Formula	Case	Method	F height change z(7.55 fs) − z(0) [Å]	F height change z(16.39 fs) − z(0) [Å]	F height change z(26.89 fs) − z(0) [Å]	F height change z(40.39 fs) − z(0) [Å]	F height change z(55.39 fs) − z(0) [Å]
(100) germanium substrate, originally bare with buckled dimers in a p(2×2) pattern, that has taken up 4.7 × 10¹⁴ HF/cm²	recoil ejection of F from the surface, outermost F atom with 1 F-Ge bond to the surface, 5.554 eV recoil along the outward surface normal, 1.28 nm² cell, 0 K, single trajectory	r2SCAN molecular dynamics	0.53	1.04	1.53	2.04	2.54